We ran HISS on a vacancy on an O site with N incorporated, near the interface of Al2O3 on GaAs(001) with Ga termination (0.1 Å into the amorphous Al2O3 from interface 1, the upper cation-terminated (001) face of GaAs against Al2O3) (remark: one site in one model; not checked against measurements) and found that its binding energy (positive if bound) relative to a free N atom (charge -1 before and after) is 7.28 eV.
We ran r2SCAN on V_O with added N near the a-La2O3/a-SiO2 interface (depth in a-La2O3 = 1.8 Å, relative to interface 1) (remark: one site in one model; a nearby site is lower; a lower state of another sort isn't counted; includes a wider rearrangement of the stack; not checked against measurements) and found that its binding energy (positive if bound) relative to a free N atom (charge +1 before and after) is 4.85 eV.
We ran HSE06 on V_O with added N near the a-HfO2/a-SiO2 interface (depth in a-HfO2 = 2.7 Å, relative to interface 1) (remark: one site in one model; not checked against measurements) and found that its binding energy (positive if bound) relative to a free N atom (charge +1 before and after) is 4.04 eV, its binding energy (positive if bound) relative to a free N atom (charge 0 before and after) is 6.17 eV and its binding energy (positive if bound) relative to a free N atom (Fermi level at the CBM of amorphous HfO2) is 9.49 eV.
We ran r²SCAN+rVV10 on an S vacancy plus N close to the interface between amorphous Al2O3 and a MoS2 monolayer (at a depth of 1.5 Å in single-layer MoS2 from interface 1) (remark: one site in one model; not checked against measurements) and found that its binding energy (positive if bound) relative to a free N atom (charge 0 before and after) is 5.92 eV, its binding energy (positive if bound) relative to a free N atom (Fermi level at the VBM of monolayer MoS2) is 6.04 eV and its binding energy (positive if bound) relative to a free N atom (Fermi level at mid-gap of monolayer MoS2) is 6.13 eV.